Calculated properties

amorphous SnO2-Ga2O3-ZnO (molar ratio 55.8:21.2:23) was studied in r²SCAN+rVV10 (remark: a learned potential made the glass), where its harmonic specific heat at 100 K equals 0.178 J g⁻¹ K⁻¹, its harmonic specific heat at 150 K equals 0.266 J g⁻¹ K⁻¹, its harmonic specific heat at 200 K equals 0.334 J g⁻¹ K⁻¹, its harmonic specific heat at 250 K equals 0.385 J g⁻¹ K⁻¹, its harmonic specific heat at room temperature equals 0.423 J g⁻¹ K⁻¹ and its harmonic specific heat at 400 K equals 0.471 J g⁻¹ K⁻¹.

Within r²SCAN with HSE06's shift, amorphous Sb30Ge7Se56S7 (remark: a learned potential made the glass; this method failed a lab check: Tauc gap, between like materials) is found to have a calculated Tauc optical gap of 1.550 eV.